1. YAlO3 [R-3c]: B1WC theoretical widest band gap in the vicinity of the Fermi level 6.552 eV, theoretical HOMO-LUMO energy gap ΔEHL 6.552 eV
2. AgCu5 [Cmmm], (010) face, 10.9 Å thick: HISS WF 4.4 eV